silver aluminum disulfide [Aem2, #39] / PET-OMat-S (machine-learned potential) / energy difference ΔE with respect to the I-42d ordered configuration 64.46 meV/atom
zinc germanium diarsenide [Aem2, #39] / HSE06 (remark: doubtful: it includes the strain energy of another functional's geometry) / energy difference ΔE with respect to the I-42d ordered configuration 30.14 meV/atom